RhBr3, sheet by r2SCAN+D3(BJ)-ATM => E_vac − E_CBM 4.60 eV
monoclinic Zr2Sn2S7Se (Pm), two-dimensional crystal, 2L by vdW-DF2 (remark: doubtful) => E_vac − E_CBM 6.47 eV
monoclinic SnGe2SeTe2(010) surface (Cm), 8.3-Å-thick slab by DFT-PBEsol => E_vac − E_CBM 4.23 eV
orthorhombic ordered Cd0.5Zn0.5S(110) surface (Pmn21), 6.8-Å-thick slab by DFT-HSE06 => E_vac − E_CBM 3.64 eV
monoclinic InSnI3(001) surface (C2/m), 11.6-Å-thick slab by r2SCAN-L => E_vac − E_CBM 3.59 eV
Sc2InAlN4 (P4mm), (110) surface, 11.1 Å film by r2SCAN+D3(BJ) => E_vac − E_CBM 2.87 eV
monoclinic ordered InP0.5Sb0.5(100) surface (C2), 4.4-Å-thick slab by DFT-r2SCAN => E_vac − E_CBM 3.56 eV
monoclinic AgNCO (P21/m), two-dimensional crystal, 2L by r2SCAN+D3(BJ) => E_vac − E_CBM 4.28 eV